RbCr₅Te₄Se₄ [C2/m] by r2SCAN meta-GGA => site magnetic moment (max.) 3.01 μB, spontaneous magnetization 0.49 T, energy change from FM to the most stable non-FM ordering 4 meV per magnetic atom
KBaBi [P6̄2m] by HSE06 with spin-orbit coupling => theoretical E_gap 0.3 eV
LaO₂ [C2/m] by r2SCAN meta-GGA => ρ_calc 6.02 g cm⁻³, formation energy with respect to competing phases 132 meV per atom, cohesive energy 6.21 eV per atom
K₃Fe₂F₇ [I4/mmm] by r2SCAN meta-GGA => site magnetic moment (max.) 3.41 μB, spontaneous magnetization 0.00 T
AlAsO₄ [P2/c] by DFT (PBE) => ΔHf -1.9 eV per atom [experiment: AlAsO4 (P3121): formation enthalpy = -1431.1 kJ/mol (298.15 K)]
Cs₂SrTa₂O₇ [I4/mmm] by r2SCAN meta-GGA => magnetic moment 0.0 μ_B/atom
Ta₃O₄ [P1̄] by HSE06 hybrid DFT => theoretical E_gap 1.8 eV
RbYO2 [R-3m] by HSE06 hybrid DFT => theoretical smallest direct band-gap energy Eg,dir 5.34 eV
cubic perovskite LaNiO₃, j: 0.47, double counting: following, kelvin: 600 by PBEsol+DMFT at 600 K with J = 0.47 eV => magnetic-ion contribution to the states at the poorer edge of the DMFT gap (0 if there is no gap or a wide band sets it) 0.0 %
Sr₃WO₆ [R3̄] by r2SCAN meta-GGA => magnetic moment 0.0 μ_B/atom
PaO2Cl [Cmcm], no spin by r2SCAN+rVV10 => ΔHf -3.4 eV per atom
La3Mn2NbO9 [P321] by r2SCAN+U => V/N 14 Å3/atom